BiAsSeTe2 (P2/m) by DFT-LDA → bulk modulus 37 GPa
Ag-In-Ga compound AgInGa (Ima2) by PET-OMAD-S (machine-learned potential) → bulk modulus 66 GPa